Computed values

InRb<sub>2</sub>SbTe<sub>4</sub> in P2/m, No. 10 was studied in r²SCAN, where its formation energy from the elements equals -0.7 eV per atom.

SnZnBeSiAs<sub>4</sub> in I-4, No. 82 was studied in MACE-MPA-0 (machine-learned potential) (remark: without LO-TO splitting), where its ω<sub>max</sub>(Γ) equals 460 cm^-1.